CuAl4 in Cmmm
functional: r²SCAN
r.m.s. velocity on the Fermi surface: 11.02 10⁵ m/s
ħω_p,a: 8.59 eV
ħω_p,b: 8.79 eV
Drude plasma frequency for E ∥ c: 7.59 eV

KBa3Ti2Ta2O12 in P-4m2
functional: r²SCAN
r.m.s. velocity on the Fermi surface: 3.83 10⁵ m/s
ħω_p,a: 2.47 eV
ħω_p,b: 2.47 eV
Drude plasma frequency for E ∥ c: 2.47 eV

LiHf3N4 in Pm-3m
functional: r²SCAN
r.m.s. velocity on the Fermi surface: 10.31 10⁵ m/s
ħω_p,a: 5.35 eV
ħω_p,b: 5.35 eV
Drude plasma frequency for E ∥ c: 5.35 eV

Tm11S14 in P-1
functional: r²SCAN
r.m.s. velocity on the Fermi surface: 5.91 10⁵ m/s
plasma frequency anisotropy ω_p,mid/ω_p,min: 1.1

CaN4 in P4/mbm
functional: r²SCAN
r.m.s. velocity on the Fermi surface: 3.30 10⁵ m/s

Sn5Sb6 in R-3m
functional: r²SCAN
r.m.s. velocity on the Fermi surface: 9.65 10⁵ m/s
ħω_p,a: 5.84 eV
ħω_p,b: 5.84 eV
Drude plasma frequency for E ∥ c: 4.52 eV

Tm19S24 in C2/m
functional: r²SCAN
r.m.s. velocity on the Fermi surface: 5.59 10⁵ m/s
plasma frequency anisotropy ω_p,mid/ω_p,min: 4.4

Lu5CN4 in I4/m
functional: r²SCAN
r.m.s. velocity on the Fermi surface: 4.38 10⁵ m/s
ħω_p,a: 2.52 eV
ħω_p,b: 2.52 eV
Drude plasma frequency for E ∥ c: 4.26 eV

WCoSn in F-43m
functional: r²SCAN
r.m.s. velocity on the Fermi surface: 1.85 10⁵ m/s
ħω_p,a: 2.91 eV
ħω_p,b: 2.91 eV
Drude plasma frequency for E ∥ c: 2.91 eV

SnSb4As3 in P-3m1
functional: r²SCAN
r.m.s. velocity on the Fermi surface: 5.88 10⁵ m/s

NiGe in Cmcm
functional: r²SCAN
r.m.s. velocity on the Fermi surface: 6.43 10⁵ m/s
ħω_p,a: 6.39 eV
ħω_p,b: 4.87 eV
Drude plasma frequency for E ∥ c: 6.63 eV

Ag3Zn5Al3 in P3m1
functional: r²SCAN
r.m.s. velocity on the Fermi surface: 10.04 10⁵ m/s
ħω_p,a: 6.76 eV
ħω_p,b: 6.76 eV
Drude plasma frequency for E ∥ c: 7.30 eV

CsCl-type NiAl
functional: r²SCAN
r.m.s. velocity on the Fermi surface: 7.83 10⁵ m/s
ħω_p,a: 7.34 eV
ħω_p,b: 7.34 eV
Drude plasma frequency for E ∥ c: 7.34 eV

W3Mo in Fm-3m
functional: r²SCAN
r.m.s. velocity on the Fermi surface: 8.75 10⁵ m/s
ħω_p,a: 7.18 eV
ħω_p,b: 7.18 eV
Drude plasma frequency for E ∥ c: 7.18 eV

AgZn2Al in Pmm2
functional: r²SCAN
r.m.s. velocity on the Fermi surface: 11.09 10⁵ m/s
ħω_p,a: 6.90 eV
ħω_p,b: 7.65 eV
Drude plasma frequency for E ∥ c: 6.40 eV

Hf3Ge in P42/n
functional: r²SCAN
r.m.s. velocity on the Fermi surface: 1.79 10⁵ m/s
ħω_p,a: 1.22 eV
ħω_p,b: 1.22 eV
Drude plasma frequency for E ∥ c: 2.51 eV

PtAl4 in Cmmm
functional: r²SCAN
r.m.s. velocity on the Fermi surface: 8.96 10⁵ m/s
ħω_p,a: 6.84 eV
ħω_p,b: 5.39 eV
Drude plasma frequency for E ∥ c: 5.62 eV

Pt2Au4Ga in P4/mmm
functional: r²SCAN
r.m.s. velocity on the Fermi surface: 12.07 10⁵ m/s
ħω_p,a: 7.16 eV
ħω_p,b: 7.16 eV
Drude plasma frequency for E ∥ c: 8.50 eV

Ba2YGa in Cmcm
functional: r²SCAN
r.m.s. velocity on the Fermi surface: 3.02 10⁵ m/s
ħω_p,a: 1.80 eV
ħω_p,b: 0.45 eV
Drude plasma frequency for E ∥ c: 1.76 eV

Ta4BTe4 in Pbam
functional: r²SCAN
r.m.s. velocity on the Fermi surface: 2.38 10⁵ m/s
ħω_p,a: 0.86 eV
ħω_p,b: 0.93 eV
Drude plasma frequency for E ∥ c: 2.46 eV
plasma energy ratio ħω_p(highest)/ħω_p(middle) from the r2SCAN meta-GGA: 2.6

GaAl2C in R-3m
functional: r²SCAN
r.m.s. velocity on the Fermi surface: 11.74 10⁵ m/s
ħω_p,a: 6.12 eV
ħω_p,b: 6.12 eV
Drude plasma frequency for E ∥ c: 1.23 eV

Zr5N4 in I4/m
functional: r²SCAN
r.m.s. velocity on the Fermi surface: 3.89 10⁵ m/s
ħω_p,a: 4.25 eV
ħω_p,b: 4.25 eV
Drude plasma frequency for E ∥ c: 3.39 eV

V5P3N in P63/mcm
functional: r²SCAN
r.m.s. velocity on the Fermi surface: 2.10 10⁵ m/s
ħω_p,a: 2.07 eV
ħω_p,b: 2.07 eV
Drude plasma frequency for E ∥ c: 3.08 eV

MgAu2Ga in P63/mmc
functional: r²SCAN
r.m.s. velocity on the Fermi surface: 11.69 10⁵ m/s
ħω_p,a: 7.29 eV
ħω_p,b: 7.29 eV
Drude plasma frequency for E ∥ c: 4.24 eV

GeTe2 in P-3m1
functional: r²SCAN
r.m.s. velocity on the Fermi surface: 11.60 10⁵ m/s
ħω_p,a: 7.75 eV
ħω_p,b: 7.75 eV
Drude plasma frequency for E ∥ c: 8.90 eV

Mg2SnN in Pbcm
functional: r²SCAN
r.m.s. velocity on the Fermi surface: 9.71 10⁵ m/s
ħω_p,a: 5.85 eV
ħω_p,b: 6.85 eV
Drude plasma frequency for E ∥ c: 1.58 eV

ScPo in Fm-3m
functional: r²SCAN
r.m.s. velocity on the Fermi surface: 4.19 10⁵ m/s
ħω_p,a: 3.79 eV
ħω_p,b: 3.79 eV
Drude plasma frequency for E ∥ c: 3.79 eV

HfMo in Pm-3m
functional: r²SCAN
r.m.s. velocity on the Fermi surface: 5.13 10⁵ m/s
ħω_p,a: 8.43 eV
ħω_p,b: 8.43 eV
Drude plasma frequency for E ∥ c: 8.43 eV

ε-NbN in P63/mmc
functional: r²SCAN
r.m.s. velocity on the Fermi surface: 4.02 10⁵ m/s
ħω_p,a: 4.22 eV
ħω_p,b: 4.22 eV
Drude plasma frequency for E ∥ c: 4.18 eV
anisotropy ratio of the plasma frequency (max/min): 1.01

MoZn3Ga3 in R-3m
functional: r²SCAN
r.m.s. velocity on the Fermi surface: 6.75 10⁵ m/s
ħω_p,a: 5.11 eV
ħω_p,b: 5.11 eV
Drude plasma frequency for E ∥ c: 5.81 eV

Rh2Sb in Pnma
functional: r²SCAN
r.m.s. velocity on the Fermi surface: 2.50 10⁵ m/s
ħω_p,a: 2.13 eV
ħω_p,b: 2.44 eV
Drude plasma frequency for E ∥ c: 2.74 eV

rock-salt ZrN in Fm-3m
functional: r²SCAN
r.m.s. velocity on the Fermi surface: 10.59 10⁵ m/s
ħω_p,a: 8.93 eV
ħω_p,b: 8.93 eV
Drude plasma frequency for E ∥ c: 8.93 eV